First-principles data

| formula | system | functional | remark | energy change from the stoichiometric interface (relative to O2 at 0 K, uncorrected) [eV per O added] |
|---|---|---|---|---|
| a shorted capacitor of polar (Pca21) Hf0.5Zr0.5O2 (001) between Ta-ended TaN(111) electrodes | 8 cation planes thick, ordered alloy, rock-salt TaN strained to fit the film, abrupt single-domain model, polarization counted from cubic fluorite, with 1/2 O added for each outermost cation at its top interface, polarized away from the top interface | PBEsol with a finer k-mesh on r2SCAN+rVV10 geometries | not checked against measurements; an electrode reconstructed; an electrode reconstructed in the reference capacitor; includes any change in the interface's reconstruction | -5.09 |